Simulation summary

compound & symmetry & system & functional & remark & (+2/+1) double donor level above the valence band [eV] & (+2/+1) double donor level below the conduction band [eV] \\
\hline
monoclinic HfO$_2$ & P2$_1$/c & N-on-O substitution, on O bonded to 3 Hf at 2.08 Å on average, magnetization 1 μB per cell at charge +2 and 0 μB per cell at charge +1, not the lowest-energy form at charge +1 & DD-r2SCAN & it has rearranged away from the named sites; one charge is never the lowest (negative U) & 2.58 & 4.00 \\